Computed values

| formula | system | method | remark | shift of the vacuum level from the unmodified surface (against the potential deep in the slab) [eV] |
|---|---|---|---|---|
| H/AlN(10-10) with 8.6 H atoms nm⁻² adsorbed on the originally clean surface | 0.93 nm² slab cell | rev-vdW-DF2//r2SCAN+rVV10 | - | 0.70 |
| surface-fluorinated bixbyite In₂O₃(111) (3.4 × 10¹⁴ bridging F/cm²) after HF uptake of 0.6 × 10¹⁴ cm⁻² | 1.78 nm² slab cell | RPBE//r2SCAN+rVV10 | - | -0.15 |
| bare buckled-dimer Si(100), p(2×2) cell, following chlorine adsorption to 6.8 × 10¹⁴ cm⁻² | 1.18 nm² slab cell | r2SCAN+rVV10 | this method missed its lab check on level shifts | 0.66 |
| a rearranged form of amorphous SiO2 with OH, after replacing 2.8 OH per nm² by F | 1.45 nm² cell | HSE06//r2SCAN+rVV10 | one patch of a glass that a learned potential made | 0.66 |
| rearranged configuration of clean monoclinic HfO₂(001) after HCl adsorption at 11.4 molecules/nm² | 1.05 nm² slab cell | RPBE//r2SCAN+rVV10 | a rebuilt layer, which a real surface needn't reach | 0.39 |
| Si0.5Ge0.5(100), with OH on each dimer's Si and H on its Ge, on alternate sides of the row, after replacing 3.3 OH per nm² by Cl | 1.23 nm² cell | r2SCAN+rVV10 | one random arrangement of the alloy; this method missed its lab check on level shifts | 0.97 |
| rearranged OH-terminated amorphous Al₂O₃ after adsorption of 7.2 HF/nm² | 1.11 nm² slab cell | RPBE//r2SCAN+rVV10 | a rebuilt layer, which a real surface needn't reach; one patch of a glass that a learned potential made | 1.58 |
| fluorinated (110) face of rutile-phase SnO₂ with, per square nanometer, 4.7 terminal and 4.7 bridging fluorine atoms and an additional 1.6 adsorbed HF | 1.29 nm² slab cell | rev-vdW-DF2//r2SCAN+rVV10 | sensitive to the slab's thickness | 0.00 |
| initially adsorbate-free β-Ga₂O₃(010) surface in a rearranged configuration, with O atoms replaced at an areal density of 0.7 nm⁻², each by 2 F | 1.37 nm² slab cell | HSE06//r2SCAN+rVV10 | a rebuilt layer, which a real surface needn't reach | -0.43 |
| initially bare (10-10) surface of wurtzite ZnO, with 0.7 nm⁻² O each replaced by 2 Cl | 1.34 nm² slab cell | r2SCAN+rVV10 | - | 0.30 |
| originally adsorbate-free β-Si₃N₄(10-10) following uptake of 6.0 Cl atoms nm⁻² | 1.32 nm² slab cell | RPBE//r2SCAN+rVV10 | a rebuilt layer, which a real surface needn't reach | 0.13 |